| formula | space group | theory | electron effective mass m* [m_e] |
|---|---|---|---|
| Mg30CrVO32 (magnesium chromium vanadium oxide) | P4/mmm | r2SCAN+U | 23.00 |
| Cs4AlSbCl12 | P4/mmm | r2SCAN+rVV10 | 1.50 |
| Mg2Cd3TeS4 | I-4m2 | r2SCAN+rVV10 | 0.20 |
| PmAcS3 (promethium actinium sulfide) | Pnma | r2SCAN+rVV10 | 0.44 |
| Cs3LaY2Se6 | C2/m | r2SCAN+rVV10 | 0.52 |
| AgAl5Se8 (silver aluminum selenide) | P-42m | r2SCAN+rVV10 | 0.30 |
| Nd-Au-Bi compound Nd3Au3Bi4 | I-43d | r2SCAN+rVV10 | 0.20 |
| lanthanum lutetium oxide | R-3c | DFT (r2SCAN) | 8.10 |
| BTe | R-3m | r2SCAN+rVV10 | 0.31 |
| C8H12Ag2FeN4O2S2 | P21/c | r2SCAN+rVV10 | 0.68 |
| (NH4)3Al2(PO4)3 | C2/c | DFT (r2SCAN) | 0.51 |
| RbCeS2 | R-3m | r2SCAN+rVV10 | 2.40 |